DFT results

When Ti$_{4}$CN (space group Imma) is calculated with r²SCAN, the mean surface energy of the equilibrium shape is 2.04 J/m², the flatness of the equilibrium shape is 1.054, the elongation of the equilibrium shape is 1.03, the sphericity of the equilibrium shape is 0.88 and the formation energy of a 5 nm particle is -0.850 eV per atom. When MnIr$_{2}$ (space group I4/mmm) is calculated with r²SCAN, the mean surface energy of the equilibrium shape is 2.387 J/m², the flatness of the equilibrium shape is 1.03, the elongation of the equilibrium shape is 1, the sphericity of the equilibrium shape is 0.92 and the formation energy of a 5 nm particle is -0.008 eV per atom. When B2 ScZn (space group Pm-3m) is calculated with PBEsol, the mean surface energy of the equilibrium shape is 1.524 J/m², the share of the equilibrium shape on its main form of face is 59 %, the flatness of the equilibrium shape is 1, the elongation of the equilibrium shape is 1, the sphericity of the equilibrium shape is 0.96 and the formation energy of a 5 nm particle is -0.172 eV per atom. When Li$_{2}$Mg$_{6}$Cu (space group P$\bar{6}$2m) is calculated with r²SCAN, the mean surface energy of the equilibrium shape is 0.69 J/m², the share of the equilibrium shape on its main form of face is 52 %, the flatness of the equilibrium shape is 1, the elongation of the equilibrium shape is 1.23, the sphericity of the equilibrium shape is 0.93 and the formation energy of a 5 nm particle is 0.086 eV per atom. When Hf$_{3}$Nb$_{2}$Al$_{3}$ (space group P6$_{3}$/mcm) is calculated with r²SCAN, the mean surface energy of the equilibrium shape is 2.21 J/m², the share of the equilibrium shape on its main form of face is 38 %, the flatness of the equilibrium shape is 1.01, the elongation of the equilibrium shape is 1, the sphericity of the equilibrium shape is 0.98 and the formation energy of a 5 nm particle is -0.076 eV per atom. We ran r²SCAN on Fe5Zn3 (space group Cmmm) and found that its mean surface energy of the equilibrium shape is 1.895 J/m², its share of the equilibrium shape on its main form of face is 36 %, its flatness of the equilibrium shape is 1.02, its elongation of the equilibrium shape is 1.02, its sphericity of the equilibrium shape is 0.95 and its formation energy of a 5 nm particle is 0.187 eV per atom. When Sc$_{3}$VO$_{6}$ (space group Ia$\bar{3}$) is calculated with r²SCAN, the mean surface energy of the equilibrium shape is 1.131 J/m², the share of the equilibrium shape on its main form of face is 99 %, the flatness of the equilibrium shape is 1, the elongation of the equilibrium shape is 1, the sphericity of the equilibrium shape is 0.85 and the formation energy of a 5 nm particle is -3.421 eV per atom. When TiCr$_{3}$Ge$_{2}$C$_{2}$ (space group P3m1) is calculated with PBEsol, the mean surface energy of the equilibrium shape is 2.06 J/m², the share of the equilibrium shape on its main form of face is 36 %, the flatness of the equilibrium shape is 1, the elongation of the equilibrium shape is 1.2, the sphericity of the equilibrium shape is 0.94 and the formation energy of a 5 nm particle is -0.161 eV per atom. When ScZr2Bi (space group I-4) is calculated with r2SCAN+rVV10, the mean surface energy of the equilibrium shape is 1.35 J/m², the share of the equilibrium shape on its main form of face is 36 %, the flatness of the equilibrium shape is 1, the elongation of the equilibrium shape is 1.06, the sphericity of the equilibrium shape is 0.95 and the formation energy of a 5 nm particle is -0.148 eV per atom. When CsGaP (space group P2$_{1}$/c) is calculated with r2SCAN+rVV10, the mean surface energy of the equilibrium shape is 0.20 J/m², the share of the equilibrium shape on its main form of face is 41 %, the flatness of the equilibrium shape is 1.66, the elongation of the equilibrium shape is 1.43, the sphericity of the equilibrium shape is 0.798 and the formation energy of a 5 nm particle is -0.391 eV per atom. When Cd4ZnTe5 (space group I-4) is calculated with r2SCAN+rVV10, the mean surface energy of the equilibrium shape is 0.38 J/m², the share of the equilibrium shape on its main form of face is 67 %, the flatness of the equilibrium shape is 1, the elongation of the equilibrium shape is 1, the sphericity of the equilibrium shape is 0.90 and the formation energy of a 5 nm particle is -0.412 eV per atom. We ran r²SCAN on V4GaC2 (space group P63/mmc) and found that its mean surface energy of the equilibrium shape is 2.67 J/m², its share of the equilibrium shape on its main form of face is 29 %, its flatness of the equilibrium shape is 1, its elongation of the equilibrium shape is 1.11, its sphericity of the equilibrium shape is 0.93 and its formation energy of a 5 nm particle is -0.337 eV per atom. We ran r2SCAN+rVV10 on Nb$_{2}$Se (space group P4/nmm) and found that its mean surface energy of the equilibrium shape is 0.636 J/m², its share of the equilibrium shape on its main form of face is 70 %, its flatness of the equilibrium shape is 5.37, its elongation of the equilibrium shape is 1, its sphericity of the equilibrium shape is 0.61 and its formation energy of a 5 nm particle is -0.481 eV per atom. We ran r2SCAN+rVV10 on Sc2GeTe4 (space group C2/m) and found that its mean surface energy of the equilibrium shape is 0.39 J/m², its share of the equilibrium shape on its main form of face is 36 %, its flatness of the equilibrium shape is 1.37, its elongation of the equilibrium shape is 1.34, its sphericity of the equilibrium shape is 0.848 and its formation energy of a 5 nm particle is -0.900 eV per atom. We ran r²SCAN on Gd$_{2}$ZrO$_{5}$ (space group Pnma) (remark: with most of the surface rearranged) and found that its mean surface energy of the equilibrium shape is 0.88 J/m², its share of the equilibrium shape on its main form of face is 55 %, its flatness of the equilibrium shape is 1.156, its elongation of the equilibrium shape is 1.03, its sphericity of the equilibrium shape is 0.86 and its formation energy of a 5 nm particle is -3.587 eV per atom. When CuHgInTe3 (space group C222) is calculated with r2SCAN+rVV10, the mean surface energy of the equilibrium shape is 0.374 J/m², the share of the equilibrium shape on its main form of face is 35 %, the flatness of the equilibrium shape is 1.02, the elongation of the equilibrium shape is 1.36, the sphericity of the equilibrium shape is 0.88 and the formation energy of a 5 nm particle is -0.173 eV per atom. When Lu$_{2}$RuSn$_{2}$ (space group Pbam) is calculated with r²SCAN, the mean surface energy of the equilibrium shape is 1.18 J/m², the share of the equilibrium shape on its main form of face is 32.1 %, the flatness of the equilibrium shape is 1.06, the elongation of the equilibrium shape is 1.22, the sphericity of the equilibrium shape is 0.95 and the formation energy of a 5 nm particle is -0.379 eV per atom. We ran r²SCAN on V$_{2}$AlB$_{6}$ (space group P6/mmm) and found that its mean surface energy of the equilibrium shape is 2.05 J/m², its flatness of the equilibrium shape is 1.722, its elongation of the equilibrium shape is 1, its sphericity of the equilibrium shape is 0.89 and its formation energy of a 5 nm particle is -0.369 eV per atom. When Ni$_{6}$O$_{7}$ (space group R$\bar{3}$) is calculated with r²SCAN, the mean surface energy of the equilibrium shape is 1.05 J/m², the flatness of the equilibrium shape is 1.03, the elongation of the equilibrium shape is 1 and the formation energy of a 5 nm particle is -1.001 eV per atom. When ScNi (space group Pm$\bar{3}$m) is calculated with r²SCAN, the mean surface energy of the equilibrium shape is 1.491 J/m², the flatness of the equilibrium shape is 1, the elongation of the equilibrium shape is 1, the sphericity of the equilibrium shape is 0.94 and the formation energy of a 5 nm particle is -0.280 eV per atom. When Tl$_{2}$MnGeTe$_{4}$ (space group I$\bar{4}$2m) is calculated with r²SCAN, the mean surface energy of the equilibrium shape is 0.20 J/m², the share of the equilibrium shape on its main form of face is 55 %, the flatness of the equilibrium shape is 1, the elongation of the equilibrium shape is 2.51 and the formation energy of a 5 nm particle is -0.295 eV per atom. We ran r2SCAN+rVV10 on ZnGaSnSb3 (space group C2221) and found that its mean surface energy of the equilibrium shape is 0.69 J/m², its share of the equilibrium shape on its main form of face is 22 %, its flatness of the equilibrium shape is 1.042, its elongation of the equilibrium shape is 1.01, its sphericity of the equilibrium shape is 0.96 and its formation energy of a 5 nm particle is 0.042 eV per atom. When stannite Cu2HgSnTe4 is calculated with PBEsol, the mean surface energy of the equilibrium shape is 0.361 J/m², the share of the equilibrium shape on its main form of face is 34 %, the flatness of the equilibrium shape is 1.09, the elongation of the equilibrium shape is 1, the sphericity of the equilibrium shape is 0.96 and the formation energy of a 5 nm particle is -0.026 eV per atom. When Mn7Fe (space group P4/mmm) is calculated with r²SCAN, the mean surface energy of the equilibrium shape is 1.70 J/m², the flatness of the equilibrium shape is 1, the elongation of the equilibrium shape is 1, the sphericity of the equilibrium shape is 0.95 and the formation energy of a 5 nm particle is 0.225 eV per atom. When In$_{3}$Te$_{4}$ (space group R$\bar{3}$m) is calculated with r2SCAN+rVV10, the mean surface energy of the equilibrium shape is 0.19 J/m², the flatness of the equilibrium shape is 1.99, the elongation of the equilibrium shape is 1 and the formation energy of a 5 nm particle is -0.283 eV per atom. When Ba2Zn5Ge3 (space group P4mm) is calculated with r2SCAN+rVV10, the mean surface energy of the equilibrium shape is 0.92 J/m², the share of the equilibrium shape on its main form of face is 38 %, the flatness of the equilibrium shape is 1.104, the elongation of the equilibrium shape is 1, the sphericity of the equilibrium shape is 0.96 and the formation energy of a 5 nm particle is -0.267 eV per atom. When MgAl$_{2}$SiN$_{4}$ (space group Pmn2$_{1}$) is calculated with r²SCAN, the mean surface energy of the equilibrium shape is 2.434 J/m², the share of the equilibrium shape on its main form of face is 34 %, the flatness of the equilibrium shape is 1.11 and the formation energy of a 5 nm particle is -1.285 eV per atom. When ordered ZnSe$_{0.75}$S$_{0.25}$ (space group P$\bar{4}$3m) is calculated with r2SCAN+rVV10, the mean surface energy of the equilibrium shape is 0.58 J/m², the share of the equilibrium shape on its main form of face is 99 %, the flatness of the equilibrium shape is 1, the elongation of the equilibrium shape is 1, the sphericity of the equilibrium shape is 0.909 and the formation energy of a 5 nm particle is -0.754 eV per atom. When CaPtGe (space group Pnma) is calculated with r²SCAN, the mean surface energy of the equilibrium shape is 0.91 J/m², the share of the equilibrium shape on its main form of face is 45 %, the flatness of the equilibrium shape is 1.101, the elongation of the equilibrium shape is 1.2, the sphericity of the equilibrium shape is 0.91 and the formation energy of a 5 nm particle is -0.833 eV per atom. When Cs2Mn3S4 (space group Ibam) is calculated with r2SCAN+U, the mean surface energy of the equilibrium shape is 0.38 J/m², the flatness of the equilibrium shape is 1.65, the elongation of the equilibrium shape is 1.01, the sphericity of the equilibrium shape is 0.89 and the formation energy of a 5 nm particle is -1.217 eV per atom. We ran PBEsol on wurtzite GaP (space group P6$_{3}$mc) and found that its mean surface energy of the equilibrium shape is 0.85 J/m², its share of the equilibrium shape on its main form of face is 40.3 % and its flatness of the equilibrium shape is 1. In experiments on GaP (F-43m), the surface energy is 2.6 J/m² (single crystal, (100) face, indentation bend fracture). We ran r²SCAN on AlB2-type LuB$_{2}$ (space group P6/mmm) and found that its mean surface energy of the equilibrium shape is 2.27 J/m², its flatness of the equilibrium shape is 1, its elongation of the equilibrium shape is 1.07, its sphericity of the equilibrium shape is 0.93 and its formation energy of a 5 nm particle is -0.566 eV per atom.